DFT results

LiAgSn2F10·2H2O (space group P1), (1-11) surface | r²SCAN (remark: perhaps lowered by a distortion) | surface energy 0.3 J/m2
ReBrCl3 (space group Pbca) | r2SCAN+rVV10 | shear modulus 10 GPa | Young's modulus 25 GPa
ThFe₂As₂ (space group I4/mmm) | r²SCAN | volume 18 Å³/atom
SrMg2O3 (space group P21/m) | r²SCAN | computed least direct gap 3.04 eV
CuPt₂ScO₆ (space group Cmmm) | r²SCAN | computed band gap 0.0 eV
TlCu₃Ti₂S₅ (110) surface (space group Cmcm) | r²SCAN | surface energy 0.4 J/m2
Cu₅FeSc₆O₁₃ (space group P6̄m2) | r2SCAN+U | gain of a spin spiral over the lowest collinear order 16.0 meV per magnetic atom | twist of the spin spiral 742 ° per nm | period of the spin spiral 5 Å | angle from collinear of the spiral's nearest spins that turn 60 °
NpPd2Sb (space group Cmcm) | r2SCAN+rVV10 | magnetic moment 0.0 μB/atom
ZrW₂O₇ (space group C2/c) | r2SCAN+rVV10 (remark: the magnetic order is undecided) | largest atomic moment 0.16 μB | magnetisation 0.07 T | size of the spin polarisation at Fermi level 34 % | lead of parallel spins over the best other order 0.0 meV per magnetic atom
Rb3Ti4F16 (space group P-4m2) | r²SCAN | density 3.27 g/cm³ | energy above competing phases 5 meV/atom | cohesive energy 5.07 eV/atom | states at Fermi level 0.15 per eV per atom
CaV4CoInSi (space group C2/m) | r²SCAN | largest atomic moment 1.03 μB | magnetisation 0.00 T | size of the spin polarisation at Fermi level 0.00 % | lead of parallel spins over the best other order -9 meV per magnetic atom
Mo₃Ge₂ (space group P1̄) | r²SCAN | computed band gap 0.0 eV
SC16 GaAs (space group Pa-3), (210) surface | r²SCAN | surface energy 0.7 J/m2 [experimental value: GaAs (F-43m): surface energy = 0.73 J/m² (single crystal, (110) face, indentation bend fracture)]
VN (space group P4̄3m), spin polarization neglected | r²SCAN | bulk modulus 318 GPa [experimental value: VN (B1, Fm-3m): bulk modulus = 268 GPa (film on MgO substrate, may not reflect bulk value)]
PbAlF₇ (space group Imma) | HSE | computed least direct gap 5.55 eV
FeScGaAlN₄ (space group Cm) | r²SCAN | formation energy -1.1 eV/atom